Calculations on the etch step OH(g) → OH (on its neighbour Si and a further Si), with the surface's Si-Si parted (the first reaction of OH• near the Si-Si back bond of (*Si)2Si(OH)2; once the site has reacted with 1 H2O) on Si(111) covered by 1 ML H (one per top Si atom) (A = 1.15 nm² per surface cell) with HSE06-D3(BJ)//r2SCAN+rVV10 (remark: this method missed its lab check on barriers; a barrierless path may exist; a lower path may exist; another bond may react more easily; its electronic state is in doubt; semilocal DFT tends to lower or remove radicals' barriers) yield a forward barrier measured from an intermediate of 0.34 eV, an apparent activation barrier relative to the separated reactants of -1.62 eV, an energy barrier of the back reaction from an intermediate of 0.06 eV and a highest overall barrier between any state and a later state on the energy profile of 0.34 eV. Calculations on Na diffusing by the vacancy mechanism in Mo3Si [Pm-3n, no. 223] (substitutional on the Mo site, paired with V_Mo) with DFT (r2SCAN) (remark: not checked against measurements; activation energies built on it missed their lab check) yield an activation energy for migration in the [010] direction of 3.58 eV, an Em (3D), upper bound of 3.81 eV and a highest transition-state energy among the impurity hops, referenced to the ground-state impurity–vacancy complex of 3.58 eV. With hybrid DFT (HSE06), we obtain for a N-for-O substitution neighboring a P-for-Si substitution in zircon-type HfSiO4 (charge -1, spin 1/2, about C1 symmetry, nucleus: O with 1 Si at 1.61 Å and 2 Hf at 2.17 to 2.18 Å, 2.17 Å from the atom with the most spin) (remark: this charge is never the stable one) a ¹⁷O A-tensor eigenvalue of smallest magnitude of 4.92 MHz, a principal component of A(¹⁷O) with the second-largest magnitude of 9.36 MHz, a ¹⁷O principal hyperfine coupling constant (largest in magnitude) of 9.80 MHz and a core spin-polarisation contribution to A_iso(¹⁷O) of 0.12 MHz. Calculations on the aqueous cleavage of the Si-O bond of SiF3-OTi(OH)3 (a cluster model of a silicate of Ti) by H3PO4 (3 further explicit waters, etchant at 1 mol/L, associative path) with ωB97M-V/SMD//B3LYP-D4 (remark: this method missed its lab check; includes the metal's uptake of water; the metal may hold too few waters; forms with a further bridge, which can be much lower, were left out) yield an E_elec(RC) rel. to isolated reactants of -96.4 kJ/mol, an electronic energy of the first transition state (Si-O bond formation) relative to the separated reactants of -76.8 kJ/mol, an electronic energy change from the separated reactants to the first intermediate (adduct) of -103.4 kJ/mol, a ΔE_elec of transition state TS2 (2-fold H transfer) vs. separated reactants of -64.8 kJ/mol, an E_elec rel. to isolated reactants (2nd intermediate, adduct) of -89.3 kJ/mol and an electronic energy of the exit-channel complex relative to the separated-reactant asymptote of -81.4 kJ/mol. Calculations on gaseous InMe2(nPr) (name: dimethyl(propyl)indium) with G0W0@ωB97X-D3(BJ)//ωB97X-D3(BJ) (remark: not checked against measurements) yield an IE of occupied level 2, numbered from the top with degenerate levels merged of 9.2 eV, an IE of occupied level 3, numbered from the top with degenerate levels merged of 12.0 eV, an IE of occupied level 4, numbered from the top with degenerate levels merged of 12.0 eV, an IE of occupied level 5, numbered from the top with degenerate levels merged of 12.5 eV, an IE of occupied level 6, numbered from the top with degenerate levels merged of 12.9 eV and an IE of occupied level 7, numbered from the top with degenerate levels merged of 13.5 eV. Calculations on aqueous [Bi(C2H3O2)2(H2O)5]⁺ (distorted dodecahedral, singlet, ligand bound by 3 carboxyl O; ligand, in any protonation state: acetate) with ωB97M-V/SMD//B3LYP-D4 with no outer waters yield an intrinsic atomic orbital partial charge on bismuth of 1.77 e, a mean intrinsic atomic orbital charge per acetate ligand of -0.61 e, an average net charge per water ligand from IAO population analysis of 0.09 e and an IAO partial charge of the most positively charged hydrogen atom of 0.427 e. With ωB97X-D3(BJ), we obtain for the prereaction complex for gas-phase formation of Hf(NH2)3F and HF from Hf(NH2)2F2 and NH3 by protonolysis (total electron spin 0) an entropy minus the summed entropies of the isolated reactants, all at 1 bar and 298 K of -140.6 J/(mol K) and a Σq_Hirshfeld (atoms of reactant 1) of -0.26 e. Calculations on the SiI3–MoSi2(110) adsorption system (tetragonal substrate, molybdenum/silicon surface termination) with optB88-vdW//rev-vdW-DF2 (remark: the same calculation in rev-vdW-DF2 missed its lab check) yield a formation energy referenced to gas-phase HI, SiH4 and H2 of -4.96 eV. Calculations on the gas-phase oxidative addition Rh(MeCp) + CH3OH → RhH(CH3O)(MeCp) with ωB97X-D3(BJ) yield a Hirshfeld charge of the rhodium atom in the product of 0.34 e. Calculations on the reaction Si-O + CH3OH → Si-OCH3 + H-O of one molecule with one Si-O bond in non-crystalline Zn2SiO4 (once reacted, for a typical 1.65 Å bond whose attacked Si has 4 O neighbours and whose leaving O has 1 Si and 2 Zn neighbours at 90° and 161° to the bond) with r2SCAN+rVV10 (remark: a learned potential made the glass; other bonds change too; the attacked bond doesn't fully break) yield a distance between the attacked Si and the leaving O of 1.81 Å, an interatomic distance from the attacked Si center to the O of the reacting molecule of 1.79 Å, a distance between the O of the molecule and the transferred H of 2.65 Å and a distance between the leaving O and the transferred H of 1.01 Å. With DFT-PBEsol, we obtain for polar orthorhombic HfO2 (space group Pca2_1) with 3.12% of the cations replaced by Al and 3.12% by V (fully relaxed at zero stress, one Hf30AlVO64 special quasirandom structure, uniform switching path that exchanges the polar and spacer layers) (remark: not checked against measurements) a ferroelectric switching barrier of 51.8 meV per formula unit, a ΔE(reversed − initial), same dopant site occupancy of -2.5 meV per formula unit and a Ps along c (ΔP/2) of 48.3 μC cm⁻². With rev-vdW-DF2, we obtain for the reaction Si3H8* → SiH3SiH2* + SiH3* on Si-terminated MnP-type RhSi(011) (axes b < a < c) precovered with 4.4 CH2CHCH2 per nm² (lateral cell area: 1.58 nm²) (remark: this method missed its lab check on clean surfaces' barriers; the layer rearranges into a higher form than its reference, and a lower one may exist; no saddle, and the path may rise further) a maximum energy along the proposed path relative to the separately adsorbed products of 4.08 eV.